| Crystal | Space group | Case | Functional | Remark | Result |
|---|---|---|---|---|---|
| intermediate in the gas-phase ligand-exchange reaction TiBr₄ + Al(CH₃)₃ → Ti(CH₃)Br₃ + Al(CH₃)₂Br | - | singlet, both breaking and forming bonds present | ωB97X-D3(BJ) | - | separation of the aluminum and bromine atoms between which the reaction forms a bond 2.36 Å; aluminum-bromine bond order from Mayer analysis for the bond that the reaction forms 0.70 |
| gas-phase ligand-exchange reaction TiI₄ + Al(C₂H₅)₃ → Ti(C₂H₅)I₃ + Al(C₂H₅)₂I | - | - | transition-state theory with Eckart tunneling on r2SCAN-D4//ωB97X-D3(BJ) | not checked against measurements; overstated, as the saddle lies below the reactants | log10 k at 100 °C (high-pressure limit, k in cm³ molecule⁻¹ s⁻¹) -18.1; log10 k at 200 °C (high-pressure limit, k in cm³ molecule⁻¹ s⁻¹) -17.6; log10 k at 300 °C (high-pressure limit, k in cm³ molecule⁻¹ s⁻¹) -17.2; log10 k at 400 °C (high-pressure limit, k in cm³ molecule⁻¹ s⁻¹) -16.9 |
| (0001) surface of LaF₃ | - | reaction La* + 3 F* + 3 HCl(g) → La vacancy + LaCl3(g) + 3 HF(g) at a top La atom (originally bonded to 9 F), cell area 1.33 nm² | RPBE//r2SCAN+rVV10 | r2SCAN+rVV10 missed its lab check on which materials etch | total reaction energy per atom removed 3.37 eV |
| the asymmetric 50.1° grain boundary (2 -3 0)/(-2 8 -7) (Σ39) in fcc Cu | - | - | LAK + Landauer transport | the same calculation in r2SCAN missed its lab check; a lower structure may exist; a form of nearly equal energy has another resistance | area-specific resistance 0.235 fΩ m²; mean electron reflection probability 21.4 %; conductance per area from the Landauer formula 0.9121 ×10¹⁵ S/m² |
| antipolar orthorhombic (Pbca) ZrO2 with Y on 6.25% of the cation sites, Ti on 3.12% of the cation sites and compensating vacancies on 1.56% of the O sites | - | stress-free, one quasi-random Zr29Y2TiO63 cell | r2SCAN | not checked against measurements | pseudocubic lattice parameter, shortest axis 5.071 Å; intermediate edge length of the pseudocubic cell 5.100 Å; longest pseudocubic lattice parameter 5.276 Å |
| diamond cubic Si | Fd-3m | interstitial Co, net spin 2 μB at charge +1 and 1 μB at charge 0 | HSE06 | the spin is unsure; a lower electronic state was found; such values missed their lab check | ΔE_rel at q = +1, initial geometry q = 0 0.18 eV; HR factor, q = +1, starting at the q = 0 geometry 9.8; effective harmonic phonon energy of the q = +1 potential energy curve in the +1/0 configuration coordinate diagram 19 meV; ΔE_rel at q = 0, initial geometry q = +1 0.06 eV; HR factor, q = 0, starting at the q = +1 geometry 3.9; effective harmonic phonon energy of the q = 0 potential energy curve in the +1/0 configuration coordinate diagram 15 meV |
| gas-phase reaction TiCl4(thf) → TiCl4 + THF | - | thf: tetrahydrofuran | a collision-limit estimate on r2SCAN-D4//PBE0-D3(BJ) | not checked against measurements | log10 of the upper limit to the high-pressure-limit rate constant (s⁻¹) at 200 °C 12.4 |
| Hf-doped wurtzite AlN with Hf on 12.5% of cation sites and charge-compensating vacancies on 4.17% of cation sites | - | fully relaxed, single Al₄₀Hf₆N₄₈ SQS | r2SCAN | - | open-circuit LA velocity along c, vL^D 8.33 km s⁻¹ |
| a 4-atom Au cluster on monolayer WSe2 | - | lowest heaped or upright form | r2SCAN+rVV10 | - | minimum Au-Au interatomic distance in the cluster 2.52 Å; minimum distance to surface Se atoms 2.39 Å; sum of the Bader charges of the cluster atoms -0.26 e; net Hirshfeld spin moment of the cluster 0.0 μ_B; cluster–support adhesion energy, E_adh (gas-phase cluster fixed in the adsorbed geometry as reference, positive for binding) 2.50 eV |
| aqueous [Fe(C₂H₃O₂)₂(H₂O)₄]⁺ ion | - | octahedral, sextet, ligand bound by 2 carboxyl O; ligand, in any protonation state: acetate | ωB97M-V/SMD//B3LYP-D4 with no outer waters | - | IAO partial charge of Fe 1.95 e; mean intrinsic atomic orbital charge per acetate ligand -0.64 e; IAO charge per coordinated H2O (avg.) 0.08 e; highest IAO charge on any H atom 0.447 e; electron spin population at the iron centre 4.36 |
| CrB-type SiY | - | - | r2SCAN+SOC | not checked against measurements | ballistic conductance per unit area across the (111) plane 0.518 ×10¹⁵ S/m²; average Sharvin conductance per unit area over all plane orientations 0.422 ×10¹⁵ S/m² |
| the gas-phase dissociative ionization e⁻ + Mo(NtBu)(NH2) → Mo(NH2) + NtBu⁺ (rearranged) + 2 e⁻ | - | - | r2SCAN-D4//ωB97X-D3(BJ) | not checked against measurements; a structure keeps a stray imaginary mode | thermodynamic threshold energy at 0 K 10.47 eV |
| orthorhombic Al₃Ni | Pnma | 0.2 at.% Al-rich | r2SCAN + dilute-defect thermodynamics | this method missed its lab check on diffusion in compounds | effective activation energy for diffusion via Al vacancies along the b axis at 300 °C (formation + migration) 2.44 eV; effective activation energy for diffusion via Ni vacancies along the b axis at 300 °C (formation + migration) 2.40 eV; apparent activation energy for b-axis diffusion at 300 °C, Al interstitial mechanism, formation plus migration 2.14 eV; apparent activation energy for b-axis diffusion at 300 °C, Ni interstitial mechanism, formation plus migration 3.12 eV |
| amorphous In-Ga-Zn oxide (In:Ga:Zn = 3:1:2) | - | O atom (of a hydroxyl; neighbours In at 2.16 Å (which has 6 O), In at 2.17 Å (6 O), Zn at 2.25 Å (5 O); H at 0.981 Å; 0.98 Å from the defect) at interstitial H (charge -1; as a hydroxyl; nearest metals Zn at 2.2 Å, In at 2.5 Å, In at 2.7 Å, Ga at 3.3 Å and Ga at 3.3 Å) | HSE06 ΔSCF on r2SCAN geometries | a learned potential made the glass; the structure isn't a minimum in HSE06; it may ionize in a larger cell; metals trap two of the electrons, and in HSE06 such forms are almost never as stable as charge +1; includes a lasting rearrangement of the glass; without the cell's charged background, about 0.2 eV higher per unit of positive charge | O 1s BE shift vs. mean O BE of the defect-free film 1.67 eV |
| OH-terminated a-MoO₃ (4.1 OH/nm²) as a model for molybdenum native oxide | - | reaction O-H* + MoO2Br2 → O-MoOBr2(OH)*, 1.46 nm² periodic slab, gas held at 10 Pa | transition-state theory on r2SCAN+rVV10 | this method missed its lab check on sticking probabilities; an upper limit; from a constrained structure, not a true saddle; one patch of a glass that a learned potential made; the product can fall back, so it assumes a further step that takes 1 s; with estimated vibrations | log10 of the net turnover frequency in s⁻¹ at 150 °C, neglecting competing reactions -6.8; log10 of the net turnover frequency in s⁻¹ at 250 °C, neglecting competing reactions -8.2; log10 of the net turnover frequency in s⁻¹ at 350 °C, neglecting competing reactions -9.1; log10 of the net turnover frequency in s⁻¹ at 450 °C, neglecting competing reactions -9.8 |
| cubic W | Im-3m | free-standing (110) nanofilm (thickness 0.45 nm), 2 monolayers, 300 K, transport along [001] | r2SCAN | not checked against measurements | ballistic electrical conductance per unit transverse length 8.86 G₀/nm; area-normalized ballistic conductance 1.53 ×10¹⁵ S/m²; ratio of ballistic conductance per cross-sectional area to that of the bulk 1.75; σ/σ_bulk in the constant relaxation time approximation with τ = τ_bulk 1.21 |
| gas-phase dissociative electron attachment e⁻ + Ni(dmap)2 → Ni(dmap)⁻ + dmap | - | dmap: 1-dimethylamino-2-propoxo | r2SCAN-D4//ωB97X-D3(BJ) | not checked against measurements; the double hybrid and the other functionals disagree; a ground state's spin is unsure | thermodynamic threshold energy at 0 K 4.00 eV |
| wurtzite AlN in which Zn replaces 2.08% of the cations and O replaces 2.08% of the anions | - | fully relaxed, single Al₄₇ZnN₄₇O SQS | HSE06 | - | low-frequency dielectric constant for E ⊥ c, clamped cell 7.76; κ33 (static, fixed strain) 9.17 |
| a-SiO₂ with 4.1 OH/nm² | - | etch step (*O)3Si(OH) + SF4(g) → (*O)3SiF + SF3(OH)(g) (SF4 replacing OH), Si site with initial Si–O bond lengths of 1.59, 1.61, 1.64 and 1.65 Å, cell area 1.45 nm² | rev-vdW-DF2//r2SCAN+rVV10 | r2SCAN+rVV10 missed its lab check on barriers; one patch of a glass that a learned potential made; one site of one small amorphous model; the surface is metastable, as it has a lower form | intrinsic activation energy (relative to the adsorbed reactant) 1.11 eV; transition-state energy relative to the separated reactants 0.65 eV; activation energy of the reverse reaction, measured from the adsorbed products 1.19 eV |
| NH3 adsorbed on Mo(110) precovered with 1.1 C6H6 per nm² | - | 1.75 nm² cell | rev-vdW-DF2 | - | shortest N–Mo bond length between adsorbate and surface 2.30 Å; maximum N-H bond length within the adsorbate 1.03 Å |
| isolated neutral P–Xe atom pair | - | lowest electronic state found, head-on collision, vs. center-of-mass energy | scalar-relativistic CCSD(T) | not checked against measurements | r_min at 1 eV 2.730 Å; r_min at 3 eV 2.135 Å; r_min at 10 eV 1.755 Å; r_min at 30 eV 1.460 Å; r_min at 100 eV 1.130 Å; r_min at 300 eV 0.832 Å |
| gaseous W(C6H6)(CO)2 | - | name: (benzene)dicarbonyltungsten | PBE0-D3(BJ)//ωB97X-D3(BJ) | - | electronic energy of the triplet state with respect to the singlet state 0.22 eV |
| gas-phase dissociative ionization e⁻ + Co(C2Me2)(CO)(NO) → Co(CO)(NO)⁺ + MeC≡CMe + 2 e⁻ | - | C2Me2: 2-butyne | ωB97M-V//ωB97X-D3(BJ) | not checked against measurements; spin-contaminated | thermodynamic threshold energy at 0 K 8.73 eV |
| bare C54-TiSi2(001) | - | surface Ti atom (bonded to 8 Si, and to O of the adsorbate; level with the adsorbate-free surface's top heavy atom; one of 2 alike) beside intact adsorbed HCOOH, coverage 0.64 per nm² | r2SCAN on r2SCAN+rVV10 geometries | the thin slab distorts; the surface is metastable, as it has a lower form | Ti Bader charge (ground state) 1.29 e; final-state partial charge on Ti from Bader analysis, including the charge of the core hole 0.89 e; spread of initial-state Ti 2p3/2 binding-energy shifts over like sites (maximum minus minimum) 0.07 eV |
| AlN in the layered hexagonal phase, with the layers constrained to be flat | - | no applied stress or strain | r2SCAN+rVV10 | - | Bader charge of Al (average) 2.53 e; Bader charge of N (average) -2.53 e |
| Al(CH₃)₂I* → Al(CH₃)I* + CH₃* on Al-terminated Al₃Ta(110) | - | - | RPBE//rev-vdW-DF2 | no saddle was found on the path; the top lies below the separated reactants or products | barrier along the proposed path, relative to the adsorbed reactant 0.00 eV; Ea,app along the proposed path (gas-phase reactant as reference) -0.67 eV |
| alpha-Al₂O₃ | - | C(Al)–Mg(Al), charge 0, C1 symmetry, local vibrational mode: the highest of 3, mainly a stretch of O-C | PBEsol at r2SCAN's lattice | its lab check passed, but had no case like this | harmonic vibrational wavenumber 1464 cm-1 |
| the reaction Co(iPr-dad)2(g) + 2 SiHCl3(g) → CoSi(s) + SiCl4(g) + 4 CH3CHCH2(g) + 4 HCN(g) + 2 H2(g) + 2 HCl(g) | - | iPr-dad: 1,4-diisopropyl-1,4-diazabutadiene | rev-vdW-DF2 | this method missed its lab check, putting depositions too far uphill | ΔE_rxn (electronic) 8.43 eV; ΔG_rxn (200 °C, each gas at 1 bar) -0.23 eV; ΔG_rxn (300 °C, each gas at 1 bar) -1.80 eV; ΔG_rxn (400 °C, each gas at 1 bar) -3.37 eV |
| wurtzite AlN in which Hf replaces 2.08% of the cations and C replaces 2.08% of the anions | - | fully relaxed, single Al₄₇HfCN₄₇ SQS | r2SCAN+rVV10 | - | effective number of nearest neighbors of Al 4.0; average bond length of Al 1.893 Å; effective number of nearest neighbors of Hf 4.1; average bond length of Hf 2.068 Å; effective number of nearest neighbors of N 4.0; average bond length of N 1.894 Å |
| MoPt2-type Ni₂V | - | grain-boundary-free, perfectly rough surfaces (p = 0), orientationally averaged | RPBE + a Boltzmann size-effect model | not checked against measurements; its bulk resistivity comes from a calculation that missed its lab check | resistivity of a 5 nm wide square wire at 295 K 47.2 μΩ·cm; resistivity of a 10 nm wide square wire at 295 K 35.4 μΩ·cm; resistivity of a 20 nm wide square wire at 295 K 29.6 μΩ·cm; resistivity of a 50 nm wide square wire at 295 K 26.2 μΩ·cm |
| amorphous In-Ga-Zn-O (In:Ga:Zn = 1:3:6) | - | Zn atom (bonded to 5 O at 1.91 to 2.34 Å), defect-free, melt-quenched sample 4 | r2SCAN | such values missed their lab check; a learned potential made the glass | zinc-67 quadrupolar coupling C_Q -27.7 MHz; ηQ 0.87 |
| Co(CH₂CHCH₂)(CO)/Co(0001) | - | - | RPBE//rev-vdW-DF2 | the same calculation in rev-vdW-DF2 missed its lab check | formation energy ΔEf with respect to solid cobalt and gaseous CH₄, H₂O and H₂ 5.75 eV |